Relaxed structures from a DFT study of Fe on Al's site at the As core of the 90° Shockley partial in AlAs (F-43m)

They can include metastable forms and reference structures, such as a clean host or a free molecule. Learned potentials proposed many of the starting structures, and made any amorphous part.

The defect in the dipole's cell (Al287As288Fe, net moment 5 μB), relaxed in r2SCAN:
576
Lattice="19.6482 -19.728 0.0167 22.0094 19.728 -0.0284 0 0 16.0645" pbc="T T T"
Al 22.728 -16.02 0.011
Al 17.996 -12.742 0.009
As 10.989 -10.27 0.022
As 17.976 -10.275 0.007
Al 20.299 -9.453 0.005
As 20.343 -6.989 0.005
As 27.238 -6.993 0.002
Al 22.663 -6.16 0.001
Al 29.548 -6.196 0.021
Al 8.613 -6.132 0.017
As 36.283 -3.81 0.005
As 8.522 -3.671 0.018
As 22.798 -3.696 -0.002
As 29.628 -3.732 0.014
Al 3.815 -2.865 0.009
Al 18.214 -2.874 0
As 18.574 -0.43 -0.004
Al 1.105 0.417 0.008
Al 7.931 0.42 0.049
As 35.448 2.806 -0.004
As 21.194 2.874 -0.006
Al 23.526 3.713 -0.008
Al 16.686 3.757 -0.003
As 30.643 6.131 0.043
As 16.751 6.196 0.006
As 23.636 6.172 -0.002
Al 19.051 7 0
Al 25.967 6.988 0.003
Al 32.986 6.964 -0.001
As 12.155 9.426 -0.01
As 19.068 9.45 0.007
As 26 9.454 0
Al 14.458 10.222 0.029
Al 21.368 10.282 -0.003
Al 28.327 10.28 0.012
As 21.325 12.741 -0.007
As 28.301 12.748 -0.005
Al 16.723 13.48 0.003
Al 23.632 13.567 -0.011
As 23.516 16.027 -0.023
Al 18.881 16.83 -0.02
As 3.452 -0.416 0.062
Al 30.63 3.645 0.073
As 14.431 12.663 0.073
Al 31.948 -2.969 0.228
Al 13.988 0.622 0.228
As 32.512 -0.568 0.712
Al 11.632 0.618 1.392
As 34.788 -0.625 1.795
As 12.257 -3.584 1.864
As 28.86 -0.467 1.936
Al 24.378 0.427 1.931
As 10.967 2.942 1.923
As 16.969 -16.849 2.008
Al 19.28 -16.019 2.015
As 19.17 -13.56 2.014
As 26.064 -13.521 1.992
Al 14.471 -12.771 2.017
Al 21.48 -12.736 2.013
As 14.475 -10.285 2.013
As 21.451 -10.277 2.01
As 28.338 -10.272 1.997
Al 16.811 -9.454 2.016
Al 30.653 -9.515 2.009
Al 9.829 -9.407 2.033
Al 23.758 -9.446 2.01
As 30.646 -7.084 2.014
As 16.858 -6.982 2.02
As 23.793 -6.99 2.008
As 9.843 -6.911 2.022
Al 19.197 -6.164 2.014
Al 26.103 -6.179 2.005
Al 12.192 -6.073 1.955
As 5.032 -3.671 2.026
As 19.334 -3.7 2.018
As 26.205 -3.718 1.998
Al 35.159 -3.044 2.031
Al 21.676 -2.862 2.002
Al 28.515 -2.923 2.008
Al 14.697 -2.83 1.986
As 22.022 -0.412 1.986
Al 17.53 0.416 2.026
Al 39.317 0.425 1.964
As 4.226 2.872 1.999
As 17.763 2.872 2.006
As 24.691 2.878 1.992
Al 34.185 3.566 2.011
Al 20.071 3.705 2.006
Al 27.061 3.679 1.998
Al 6.484 3.762 1.964
Al 13.234 3.806 1.977
As 34.145 6.072 1.999
As 13.295 6.236 2.007
As 20.178 6.162 2.009
As 27.139 6.151 2.009
Al 8.711 7.019 1.958
Al 15.606 6.991 2.015
Al 22.488 6.999 2.007
As 15.613 9.432 2.032
As 22.522 9.461 2.007
As 29.512 9.454 2.023
Al 17.911 10.25 2.017
Al 24.84 10.289 2.007
As 17.872 12.7 2.02
As 24.811 12.754 2
Al 20.158 13.548 2.003
Al 27.131 13.591 2.004
As 20.042 16.005 1.989
Al 22.326 16.849 1.984
As 21.997 19.304 1.981
Al 32.938 -6.3 2.122
Al 7.357 -2.802 2.058
As 15.239 -0.423 2.064
Al 4.639 0.428 2.052
As 31.753 2.782 2.139
Al 29.484 6.967 2.051
As 7.024 -0.35 2.176
As 32.898 -3.87 2.261
Al 31.114 0.386 2.456
As 11.795 -0.397 3.705
Al 11.193 -2.778 3.932
As 38.136 -0.426 3.931
Al 27.712 0.416 3.891
Al 35.753 0.403 3.886
As 20.439 -16.852 4.022
Al 22.737 -16.02 4.025
As 15.675 -13.571 4.021
As 22.627 -13.565 4.021
Al 18 -12.744 4.021
Al 24.924 -12.737 4.015
As 10.991 -10.281 4.034
As 17.98 -10.28 4.02
As 24.885 -10.287 4.016
Al 20.301 -9.457 4.018
Al 27.189 -9.488 4.009
Al 13.316 -9.41 4.014
As 27.189 -7.051 4.014
As 20.346 -6.995 4.017
As 13.339 -6.916 3.995
Al 29.505 -6.331 4.022
Al 22.663 -6.162 4.014
Al 15.699 -6.129 4.025
Al 8.685 -6.02 4.034
As 29.496 -3.914 4.005
As 15.803 -3.659 4.035
As 22.792 -3.703 4.009
As 8.714 -3.5 4.036
Al 3.795 -2.874 4.024
Al 18.189 -2.858 4.021
Al 25.113 -2.876 4.002
As 3.453 -0.42 4.019
As 25.405 -0.421 3.975
Al 1.125 0.423 3.998
Al 14.091 0.407 4.049
Al 20.915 0.421 4.02
As 28.211 2.842 4.03
As 35.449 2.849 4.004
As 14.324 2.872 3.968
As 21.205 2.873 4.011
As 7.568 3.017 3.997
Al 16.625 3.693 4.008
Al 23.537 3.709 4.002
Al 37.787 3.693 3.985
Al 9.865 3.8 3.954
As 16.722 6.149 4.021
As 9.857 6.239 3.961
As 23.647 6.174 4.01
Al 12.155 7.025 4.009
Al 19.028 6.972 4.016
Al 25.978 7 4.012
Al 32.991 6.952 4.014
As 19.056 9.426 4.02
As 12.15 9.458 4.017
As 26.022 9.474 4.012
Al 14.466 10.211 4.048
Al 21.357 10.269 4.015
Al 28.353 10.32 4.022
As 21.318 12.728 4.01
As 28.36 12.808 4.008
Al 16.726 13.494 4.036
Al 23.622 13.558 4.005
As 23.502 16.017 3.993
Al 18.885 16.849 3.99
As 36.293 -3.782 4.057
As 18.565 -0.413 4.07
Al 30.626 3.621 4.14
As 30.646 6.108 4.08
As 14.45 12.644 4.091
Al 31.712 -3.04 4.261
Al 8.034 0.621 4.251
As 31.192 -0.623 4.801
Al 10.379 0.616 5.403
As 28.88 -0.616 5.779
As 34.817 -0.483 5.933
Al 39.31 0.419 5.941
As 10.977 2.947 5.94
As 16.956 -16.854 6.026
Al 19.274 -16.026 6.03
As 19.163 -13.566 6.032
As 26.063 -13.52 6.037
Al 14.51 -12.73 6.03
Al 21.475 -12.744 6.031
As 14.491 -10.256 6.019
As 21.444 -10.284 6.029
As 28.339 -10.271 6.019
Al 23.75 -9.457 6.022
Al 30.649 -9.496 6.044
Al 9.83 -9.412 6.042
Al 16.825 -9.444 6.026
As 16.87 -6.979 6.021
As 23.777 -7.003 6.025
As 9.842 -6.916 6.038
Al 19.206 -6.163 6.024
Al 26.088 -6.21 6.025
Al 12.19 -6.073 6.023
As 26.163 -3.76 6.022
As 5.012 -3.698 6.023
As 19.342 -3.704 6.019
As 12.25 -3.58 6.023
Al 28.475 -3.035 6.005
Al 21.682 -2.867 6.019
Al 35.13 -2.947 6.04
Al 7.328 -2.822 6.028
As 22.03 -0.418 6.023
Al 24.354 0.439 6.001
As 4.218 2.881 6.022
As 17.742 2.865 6.019
As 24.677 2.888 6.017
Al 13.266 3.741 5.979
Al 20.061 3.694 6.015
Al 27.034 3.703 6.015
Al 34.277 3.687 6.048
Al 6.487 3.762 6.032
As 13.289 6.187 6.003
As 20.172 6.154 6.022
As 27.131 6.169 6.026
As 34.195 6.155 6.024
Al 8.714 7.015 5.982
Al 15.595 6.976 6.03
Al 22.485 6.989 6.017
As 22.519 9.451 6.02
As 29.509 9.463 6.034
Al 17.911 10.235 6.029
Al 24.836 10.277 6.018
As 17.881 12.683 6.031
As 24.803 12.741 6.011
Al 20.161 13.551 6.017
Al 27.122 13.572 6.009
As 20.045 16.013 6.001
Al 22.331 16.856 6.001
As 22.016 19.315 5.977
As 30.643 -7.06 6.053
Al 32.947 -6.295 6.111
Al 14.664 -2.806 6.063
As 6.781 -0.413 6.103
Al 4.493 0.425 6.056
Al 17.383 0.419 6.07
Al 29.476 6.981 6.062
As 15.61 9.42 6.054
As 32.91 -3.857 6.196
As 14.993 -0.356 6.183
As 31.943 2.83 6.17
Al 32.599 0.448 6.491
As 10.227 -0.412 7.708
Al 10.845 -2.803 7.941
Al 27.946 0.42 7.915
Al 35.962 0.392 7.898
As 20.433 -16.853 8.041
Al 22.729 -16.02 8.044
As 15.677 -13.561 8.043
As 22.632 -13.559 8.039
Al 18.002 -12.737 8.043
Al 24.919 -12.697 8.032
As 17.978 -10.271 8.04
As 24.899 -10.249 8.032
Al 20.301 -9.451 8.038
Al 13.324 -9.435 8.033
Al 27.209 -9.45 8.026
As 13.368 -6.958 8.01
As 20.343 -6.988 8.037
As 27.233 -6.997 8.035
Al 15.719 -6.154 8.033
Al 22.664 -6.16 8.035
Al 8.614 -6.132 8.048
As 36.281 -3.801 8.028
As 8.522 -3.671 8.049
As 15.851 -3.695 8.029
As 22.797 -3.696 8.031
Al 3.818 -2.865 8.042
Al 18.214 -2.874 8.033
Al 25.122 -2.862 8.024
As 18.574 -0.43 8.028
As 25.557 -0.415 7.952
As 38.271 -0.436 7.978
Al 1.111 0.42 8.043
Al 20.898 0.422 8.015
As 35.47 2.828 8.046
As 7.627 2.886 8.013
As 21.193 2.873 8.026
As 28.241 2.862 8.002
As 14.391 3.018 8.017
Al 23.525 3.714 8.023
Al 37.794 3.702 8.02
Al 9.878 3.779 7.954
Al 16.686 3.756 8.029
As 9.853 6.218 7.985
As 16.751 6.196 8.039
As 23.634 6.172 8.03
Al 12.16 6.992 8.013
Al 19.051 6.998 8.032
Al 25.965 6.989 8.034
Al 32.989 6.963 8.038
As 12.155 9.428 8.023
As 19.069 9.448 8.038
As 26 9.455 8.031
Al 21.369 10.281 8.029
Al 28.326 10.282 8.04
As 21.328 12.74 8.025
As 28.3 12.749 8.025
Al 16.723 13.482 8.031
Al 23.633 13.567 8.021
As 23.519 16.027 8.009
Al 18.886 16.827 8.012
As 10.989 -10.271 8.055
Al 29.544 -6.208 8.056
As 29.611 -3.743 8.052
As 3.456 -0.415 8.095
Al 7.931 0.42 8.081
Al 30.64 3.629 8.133
As 30.649 6.116 8.068
Al 14.459 10.222 8.062
As 14.431 12.666 8.109
Al 31.931 -3.013 8.267
Al 13.988 0.621 8.261
As 32.48 -0.605 8.783
Al 11.632 0.618 9.423
As 34.782 -0.621 9.793
As 12.257 -3.583 9.897
As 16.973 -16.847 10.049
As 19.172 -13.559 10.048
As 26.064 -13.521 10.025
Al 21.481 -12.736 10.046
As 14.475 -10.283 10.047
As 21.452 -10.276 10.043
As 28.338 -10.271 10.03
Al 16.811 -9.453 10.05
Al 30.653 -9.515 10.043
Al 23.758 -9.446 10.043
As 30.646 -7.084 10.05
As 23.793 -6.989 10.041
Al 19.197 -6.164 10.047
Al 26.103 -6.179 10.04
Al 12.193 -6.072 9.988
As 26.204 -3.719 10.033
Al 21.676 -2.862 10.037
Al 14.697 -2.829 10.018
As 28.856 -0.469 9.971
As 22.02 -0.412 10.018
Al 24.375 0.429 9.967
Al 39.326 0.429 10.004
As 4.226 2.873 10.032
As 10.967 2.942 9.955
As 17.763 2.872 10.038
As 24.69 2.879 10.021
Al 20.071 3.705 10.039
Al 27.059 3.683 10.032
Al 6.485 3.762 9.996
Al 13.234 3.806 10.009
As 34.146 6.075 10.038
As 13.295 6.236 10.039
As 20.178 6.162 10.041
As 27.138 6.154 10.036
Al 8.711 7.019 9.991
Al 15.606 6.991 10.047
Al 22.488 6.999 10.04
As 22.523 9.46 10.04
As 29.512 9.458 10.048
Al 17.911 10.249 10.046
Al 24.84 10.289 10.039
As 17.873 12.699 10.046
As 24.812 12.754 10.033
Al 20.16 13.546 10.034
Al 27.132 13.591 10.036
As 20.045 16.004 10.02
Al 22.329 16.849 10.015
As 22.003 19.304 10.014
Al 19.284 -16.017 10.051
Al 14.472 -12.77 10.054
Al 9.829 -9.406 10.066
As 16.858 -6.981 10.053
As 9.843 -6.91 10.054
As 5.033 -3.671 10.059
As 19.334 -3.7 10.05
Al 35.151 -3.052 10.054
Al 28.513 -2.924 10.055
Al 7.358 -2.802 10.09
As 15.239 -0.423 10.096
Al 4.64 0.428 10.086
Al 17.53 0.416 10.058
Al 34.186 3.57 10.062
Al 29.482 6.973 10.073
As 15.613 9.432 10.065
Al 32.937 -6.298 10.16
As 7.026 -0.35 10.208
As 31.755 2.781 10.189
As 32.89 -3.867 10.307
Al 31.092 0.394 10.547
As 11.795 -0.396 11.737
As 38.125 -0.43 11.948
Al 27.715 0.417 11.933
Al 24.925 -12.736 12.048
As 24.887 -10.286 12.049
Al 27.19 -9.485 12.042
Al 13.316 -9.408 12.048
As 20.346 -6.996 12.05
As 27.193 -7.046 12.048
As 13.34 -6.915 12.027
Al 22.663 -6.162 12.047
As 29.512 -3.903 12.044
As 22.793 -3.702 12.043
Al 25.114 -2.874 12.039
Al 11.193 -2.777 11.965
As 25.405 -0.419 12.007
Al 1.125 0.423 12.034
Al 35.73 0.387 11.959
As 14.324 2.872 12
As 21.205 2.873 12.043
As 7.569 3.016 12.03
Al 16.626 3.693 12.04
Al 23.538 3.709 12.034
Al 37.775 3.687 12.023
Al 9.865 3.8 11.986
As 9.857 6.239 11.994
As 23.648 6.174 12.042
Al 12.155 7.025 12.041
Al 19.028 6.973 12.048
Al 25.98 7 12.045
As 26.023 9.475 12.043
Al 21.357 10.269 12.047
As 21.318 12.728 12.043
As 28.36 12.808 12.039
Al 23.622 13.558 12.038
As 23.501 16.016 12.027
Al 18.882 16.846 12.018
As 20.441 -16.852 12.057
Al 22.738 -16.02 12.059
As 15.672 -13.575 12.056
As 22.628 -13.565 12.054
Al 17.997 -12.746 12.055
As 10.992 -10.276 12.066
As 17.979 -10.282 12.053
Al 20.301 -9.458 12.051
Al 29.509 -6.32 12.058
Al 15.699 -6.129 12.058
Al 8.685 -6.019 12.066
As 36.294 -3.791 12.076
As 15.803 -3.658 12.067
As 8.714 -3.499 12.069
Al 3.795 -2.874 12.057
Al 18.189 -2.858 12.054
As 3.454 -0.421 12.052
As 18.565 -0.413 12.103
Al 14.091 0.408 12.081
Al 20.915 0.421 12.054
As 28.207 2.848 12.057
As 35.438 2.838 12.05
As 16.722 6.149 12.053
As 30.636 6.135 12.099
Al 32.988 6.956 12.054
As 19.056 9.427 12.051
As 12.15 9.457 12.05
Al 14.465 10.212 12.08
Al 28.353 10.32 12.052
As 14.449 12.644 12.125
Al 16.726 13.49 12.062
Al 30.615 3.657 12.181
Al 31.716 -2.986 12.311
Al 8.034 0.621 12.284
As 31.256 -0.566 12.879
Al 10.379 0.616 13.437
As 28.902 -0.607 13.801
Al 28.482 -3.017 14.036
As 34.773 -0.537 13.956
Al 24.357 0.438 14.036
Al 39.292 0.411 13.973
As 10.977 2.947 13.972
As 24.675 2.887 14.049
Al 13.266 3.74 14.012
Al 20.062 3.694 14.048
Al 27.032 3.703 14.047
As 13.289 6.187 14.035
Al 8.714 7.015 14.014
Al 22.487 6.989 14.05
As 24.803 12.74 14.044
Al 20.159 13.552 14.049
Al 27.122 13.57 14.042
As 20.04 16.013 14.032
Al 22.326 16.856 14.032
As 22.006 19.314 14.007
As 16.951 -16.86 14.058
Al 19.268 -16.029 14.063
As 19.162 -13.568 14.065
As 26.063 -13.521 14.069
Al 14.499 -12.735 14.063
Al 21.474 -12.745 14.063
As 14.489 -10.26 14.051
As 21.444 -10.285 14.061
As 28.339 -10.271 14.051
Al 23.75 -9.456 14.055
Al 30.648 -9.495 14.077
Al 9.83 -9.409 14.074
Al 16.823 -9.446 14.059
As 30.644 -7.06 14.085
As 16.869 -6.981 14.053
As 23.78 -7.002 14.057
As 9.842 -6.913 14.071
Al 32.943 -6.284 14.143
Al 19.205 -6.164 14.056
Al 26.091 -6.206 14.057
Al 12.19 -6.071 14.055
As 26.171 -3.756 14.054
As 5.012 -3.699 14.056
As 19.341 -3.704 14.052
As 12.25 -3.579 14.056
Al 35.148 -2.953 14.071
Al 21.682 -2.867 14.052
Al 7.327 -2.823 14.061
Al 14.664 -2.805 14.095
As 6.781 -0.413 14.136
As 22.032 -0.418 14.056
Al 4.493 0.424 14.089
Al 17.384 0.42 14.102
As 4.219 2.88 14.055
As 17.742 2.865 14.051
Al 34.211 3.659 14.078
Al 6.487 3.762 14.064
As 34.189 6.142 14.056
As 20.173 6.155 14.054
As 27.131 6.17 14.059
Al 15.595 6.976 14.062
Al 29.475 6.989 14.095
As 15.61 9.42 14.085
As 22.52 9.451 14.053
As 29.508 9.47 14.067
Al 17.91 10.237 14.061
Al 24.837 10.277 14.051
As 17.879 12.684 14.063
As 32.918 -3.854 14.228
As 14.993 -0.356 14.215
As 31.872 2.852 14.174
Fe 32.639 0.535 14.586
As 10.228 -0.412 15.742
Al 27.962 0.416 15.926
Al 35.916 0.355 15.914
As 13.368 -6.958 16.042
Al 10.845 -2.803 15.974
As 25.564 -0.414 15.985
As 38.251 -0.438 16.008
Al 20.899 0.422 16.047
As 7.627 2.886 16.046
As 28.235 2.863 16.035
As 14.391 3.019 16.049
Al 37.77 3.69 16.046
Al 9.879 3.779 15.987
As 9.853 6.217 16.017
Al 12.16 6.991 16.045
As 20.433 -16.855 16.072
As 15.672 -13.569 16.073
As 22.631 -13.56 16.071
Al 24.919 -12.697 16.064
As 24.9 -10.248 16.064
Al 13.323 -9.435 16.064
Al 27.21 -9.446 16.058
Al 15.719 -6.154 16.065
As 15.851 -3.694 16.061
Al 25.124 -2.859 16.053
